Calculated properties

GeSSe (P3m1), biaxially strained by -2.4% in the (0001) plane, cell otherwise fixed by RPBE+D3 → computed band gap 0.0 eV
C (Fd-3m) by LDA → computed band gap 4.3 eV [measured: band gap 5.5 eV (diamond, 298 K)]